{"formula": "Ba3Sr2Ge2N6", "sg": "C2/c", "xc": "HSE06 hybrid DFT", "calculated bandgap [eV]": 2.55}
{"formula": "MgAs2Cl2", "sg": "R-3m, no. 166", "xc": "HSE06+D3", "E_f [eV atom⁻¹]": -1.23}
{"formula": "Mg6Pd3Sn", "sg": "P-3m1, no. 164", "case": "(11-20) slab", "xc": "r2SCAN meta-GGA", "E_vac − EF [eV]": 4.04}
{"formula": "titanium dioxide (TiO2)", "sg": "Pmmn, no. 59", "case": "carriers: both", "xc": "PBEsol, with HSE06's band energies", "μp along the axis of maximum hole mobility, from full matrix elements [cm²/(V s)]": 39, "weighted hole mobility μ(m*_DOS/me)^(3/2) [cm²/(V s)]": 120, "momentum relaxation time τm for holes [fs]": 17, "magnitude of the Seebeck coefficient at a hole concentration of 10¹⁸ cm⁻³ in that model [μV/K]": 560, "acoustic-phonon share of the inverse hole mobility 1/μh (nearest 5%) [%]": 5, "m*_DOS,h (HSE06 bands) [m_e]": 2.66}